Simulation summary

Compound  Symmetry  Theory  Bulk modulus B [GPa]
L12 GaFe<sub>3</sub>  -  r2SCAN  173
Rh3VO6  R3  r²SCAN+U  244